First-principles data

r2SCAN+rVV10 run on LiBa2In3 in Cm, no. 8 (remark: the magnetic order is undecided) finished: largest atomic moment = 0.08 μB, magnetisation = 0.03 T, size of the spin polarisation at Fermi level = 24 %
r2SCAN run on Gd12Ta3AsO28 in C2/m, no. 12 (remark: the magnetic order is undecided) finished: largest atomic moment = 6.87 μB, magnetisation = 0.55 T, lead of parallel spins over the best other order = -3 meV per magnetic atom